DFT results

With ωB97M-V/SMD//B3LYP-D4 with no outer waters, we obtain for the aqueous species SrF(H₂O)₇⁺ (distorted square antiprismatic, singlet) an IAO charge on Sr of 1.80 e, an IAO-derived charge of ligand F of -0.87 e, a mean q_IAO per H₂O ligand of 0.01 e and an IAO partial charge of the most positively charged hydrogen atom of 0.424 e.

With ωB97M-V/SMD//B3LYP-D4 with no outer waters, we obtain for the aqueous species SrCl(H₂O)₇⁺ (square antiprismatic, singlet) an IAO charge on Sr of 1.77 e, an IAO-derived charge of ligand Cl of -0.86 e, a mean q_IAO per H₂O ligand of 0.01 e and an IAO partial charge of the most positively charged hydrogen atom of 0.425 e.